Compound & Space group & Method & V/N [Å3/atom] \\
\hline
La4Al3 & R-3 & HSE & 28.6 \\